Computed values

Compound, Symmetry, System, Functional, B_0 [GPa], expt.
MnZnTe2 (manganese zinc telluride), No. 187, -, MACE-MPA-0 (machine-learned potential), 39, -
TiN, Fm-3m, on the lattice of InN, RPBE, 42, "unstrained TiN (rock-salt, Fm-3m): bulk modulus = 318 GPa"
TaNb6N7, R-3m, -, PET-MAD-S 1.6 (machine-learned potential), 249, -
Al, Fm-3m, -, PBEsol, 83, bulk modulus = 75 GPa (293 K)